Crystal; Symmetry; Theory; Remark; Bulk modulus K [GPa]
rhombohedral V₄Mo₃; R3̄m; PET-OMAD-S (machine-learned potential); -; 205
Mg4ZnCdO6; Pm; optPBE-vdW; -; 149
orthorhombic CaMgTi₄O₈; Amm2; SevenNet-l3i5 (machine-learned potential); -; 179
tetragonal Sc₄AgZn₅; P4/mmm; GGA-PBEsol; -; 88
Mg7Zn2Al2; C2/m; MACE-MPA-0 (machine-learned potential); -; 45
A15 Ta₃Pt; -; EAM (force field); -; 177
orthorhombic Ti₃TaMo₈; Immm; PET-OMat-S (machine-learned potential); -; 203
orthorhombic Rb₂GeClIBr₂; Immm; optB88-vdW; -; 21
orthorhombic SrCuZn₃; Cmcm; GGA-PBEsol; -; 60
triclinic Mg₆InBi₅; P1̄; PET-MAD-S 1.6 (machine-learned potential); -; 39
monoclinic ordered In₀.₇₅Ga₀.₂₅Te₀.₅Se₀.₅; Pm; PET-OMat-S+D3(BJ) (machine-learned potential); -; 25
orthorhombic Ni₃Fe₂Cu₃; Cmmm; r²SCAN; -; 182
orthorhombic NaLi₂Lu₃Rh₃Sb₃; Imm2; SevenNet-0 (machine-learned potential); -; 102
monoclinic Sr₃RhC₃P₂N; Pm; PET-OMat-S (machine-learned potential); -; 31
Mo2S3Te; Pmc21; rVV10; -; 50
monoclinic ordered Hf₀.₅Zr₀.₅Si₂C₃; Cm; HSE; -; 196
tetragonal La₄Cu₂O; I4/mmm; SevenNet-0 (machine-learned potential); doubtful: it relaxed to a cell whose proportions differ from the given one's by over 8%; 54
monoclinic ordered Hf₀.₅Ti₀.₅N; C2/m; PET-OMat-S (machine-learned potential); -; 245
trigonal Ba₆PtNi; P3̄1c; GGA-PBEsol; -; 15
tetragonal RuPtNi₂Al₄; P4mm; GGA-PBEsol; -; 190
Hg2Zn3Se4Te; R3m; MACE-MPA-0+D3(BJ) (machine-learned potential); -; 52
cubic TiAuAl; F4̄3m; r²SCAN; -; 131
monoclinic Ag₂Cu₇; C2/m; EAM (force field); -; 136
orthorhombic ordered CdSe₀.₂₅Te₀.₂₅S₀.₅; Amm2; Stillinger-Weber (force field); -; 54
trigonal Ni₂In₂Bi; P3m1; MACE-MPA-0 (machine-learned potential); -; 71
monoclinic ordered Al₁.₅Ga₂.₅C₃; Pm; PET-OMat-S (machine-learned potential); -; 141
Pb4AtI7; Cm; rVV10; -; 17
rhombohedral Ba₃Au; R3̄m; PET-OMAD-S (machine-learned potential); -; 9
ZrS2Br2; P-1; PET-OMAD-S+D3(BJ) (machine-learned potential); -; 28
monoclinic Pd₄AgSn; C2/m; PET-OMAD-S (machine-learned potential); -; 161
trigonal Ga₂Al₆N₇P; P3m1; SevenNet-l3i5 (machine-learned potential); -; 158
tetragonal La₂SnPbO₂; P4mm; SevenNet-0 (machine-learned potential); -; 52